Computed values

[hybrid DFT (HSE06)] HZO in Pc, pair made of a Sr-for-Hf substitution and a Si-for-Hf substitution (Sr_Hf–Si_Hf), modeled as an ordered alloy (remark: the host may rearrange around Si_Hf–Sr_Hf(0)): E_bind for neutral pair from neutral constituents (positive means attraction) = 1.69 eV
[hybrid DFT (HSE06)] RbMnP2O7(100) slab in P21/c, O termination above PO and 2 O, from the bulk band edges: CBM depth below vacuum = 7.2 eV
[DFT (r2SCAN)] TlPrMo2O8(201) slab in P4/nnc, O (out of Mo2O2) termination above O, half a plane of Mo2O2, O, TlPrO2, O, O, Mo2O (out of Mo2O2) and O, from the bulk band edges (remark: 4f levels left out): valence band maximum below the vacuum level = 7.8 eV
[r²SCAN+rVV10] rock-salt americium antimonide(111) slab, half a plane of Am termination above Sb: specific surface energy = 1.4 J/m²
[DFT (r2SCAN)] diamond cubic silicon, pair made of a monovacancy and a Sn substitutional (V_Si–Sn_Si): ε(0/1+) − Ev = 0.11 eV, ε(1-/0) − Ev = 0.48 eV, ε(2-/1-) − Ev = 0.77 eV
[DFT (r2SCAN)] MgAuGa in P-62m, (11-21) surface, ending in half a plane of Au over 2 Au: E_vac − EF = 4.0 eV
[r²SCAN+rVV10 with HSE06 band edges] Rb2Pd3Se4 in Fddd, F-for-Se substitution (F_Se), Δμ at the growth limit of lowest defect ΔHf: midgap formation energy = 2.12 eV
[r²SCAN+U] CaMn(BO3)2(01-12) slab in R-3, half a plane of O termination above B, O, half a plane of O and CaMn: energy of occupied surface states above the valence band maximum = 0.15 eV, lowest empty surface level below the bottom of the conduction band = 0.33 eV, mean in-plane tensile surface stress = 0.9 N/m
[DFT (r2SCAN)] CuPt-ordered GaAlAs2 in R3m: distance to the convex hull = 3 meV atom⁻¹, cohesive energy = 3.58 eV/atom, theoretical density = 4.48 g/cm3
[DFT (r2SCAN)] V5Ge3B in P63/mcm, neutral Ge-site vacancy (v_Ge), Ge-rich growth conditions (remark: ends as V on Ge's site beside a vacancy of V): formation energy before geometry optimization = 3.26 eV, total moment difference (final − initial) = 1.6 Bohr magnetons
[hybrid DFT (HSE06)] wurtzite zinc oxide, pair made of a Na-for-Zn substitution and a N-for-O substitution (Na_Zn–N_O): metastable ε(2+/3+) − Ev = 0.50 eV, metastable Ec − ε(2+/3+) = 2.04 eV, metastable ε(1+/2+) − Ev = 1.24 eV, metastable Ec − ε(1+/2+) = 1.29 eV, metastable ε(0/1+) − Ev = 0.99 eV, metastable Ec − ε(0/1+) = 1.54 eV
[r²SCAN with HSE06 band edges] delta′-strontium metasilicate, Cl-for-O substitution (Cl_O), Wyckoff position 4e at (0.4, 0.63, 0.55): number of unpaired electrons (q = +1) = 0.00, number of unpaired electrons (q = 0) = 1, number of unpaired electrons (q = -1) = 0.00